bartelkeite (PbFeGe3O7(OH)2·H2O) by r2SCAN+U shifted to the HSE06 gap -> n(589 nm) at 26° from the a axis 1.90, refractive index along the b axis at 589 nm 1.93, RI at 589 nm (48° from the c axis) 1.93
Mg3Ag4Zn2 [C2/m] by r²SCAN -> 450 nm reflectance 63 %, 550 nm reflectance 55 %, 633 nm reflectance 53 %, 650 nm reflectance 62 %
PaUSbN2 [I4mm, no. 107] by r²SCAN -> average Bader volume of Pa 18.7 Å³, average Bader volume of U 19.2 Å³, average Bader volume of Sb 34.4 Å³, average Bader volume of N 12.0 Å³
C14H15IO4S [P-1, no. 2] by HSE -> theoretical lowest direct bandgap 4.48 eV, theoretical band gap including spin-orbit coupling 4.34 eV, theoretical Eg^dir (with SOC) 4.44 eV
Ti4AgAu [P4/mmm, no. 123] by r²SCAN -> total DOS at the Fermi energy calculated with SOC 0.43 per eV per atom
WAl6 [Cmcm] by r²SCAN -> Re(ε) at 633 nm 16, ε″(633 nm) 27
TaV3Mo4 [Pmmm, no. 47] by r²SCAN -> shortest V–Mo distance 2.60 angstrom, shortest Ta–Mo distance 2.70 angstrom
Ti3TaSe8 [R-3m, no. 166] by r2SCAN+rVV10 -> volume 22.7 Å^3/atom
YCoSb2 [P4/nmm, no. 129] by r²SCAN -> net magnetization 0.00 μB/atom
Ba3Au4Al4 [Cmcm, no. 63] by r²SCAN -> ħω_p 2.25 eV, root-mean-square Fermi velocity 3.34 ×10⁵ m/s, resistivity–mean free path product (ρλ) 34.9 ×10⁻¹⁶ Ω m², lowest plasma frequency ωp 2.17 eV, maximum plasma energy ħω_p 2.36 eV, ρλ product along the best axis 31.5 ×10⁻¹⁶ Ω m²
Ba4PuNb3O12 [Im-3m, no. 229] by r2SCAN+U -> mean Bader charge on barium atoms 1.58 e, mean Bader charge on plutonium atoms 2.07 e, mean Bader charge on niobium atoms 2.58 e, mean Bader charge on oxygen atoms -1.34 e
AcMn3Cr4O12 [Im-3, no. 204] by r2SCAN+U -> shortest Mn–O distance 1.93 angstrom, shortest Cr–O distance 1.99 angstrom, shortest Ac–O distance 2.68 angstrom